First-principles data

amorphous Ga-Zn-O with Ga:Zn = 1:5, H on metal at interstitial H (charge -1)
functional: r²SCAN
remark: such values missed their lab check, which had only other elements; a learned potential made the glass; some sites include a lasting rearrangement of the glass; most sites probably have a lower form
arithmetic mean of the ²H C_Q magnitudes at 27 sites: 0.063 MHz
minimum magnitude of the ²H quadrupolar coupling constant C_Q over 27 sites: 0.036 MHz
max. absolute ²H QCC (C_Q, 27 sites): 0.095 MHz
site-to-site variation in the absolute ²H quadrupole coupling constant C_Q (1σ, 27 sites): 0.017 MHz
mean magnitude of the nuclear quadrupole coupling constant C_Q of ²H over the 18 sites bonded to 2 Zn: 0.063 MHz
mean magnitude of the nuclear quadrupole coupling constant C_Q of ²H over the 4 sites bonded to 3 Zn: 0.055 MHz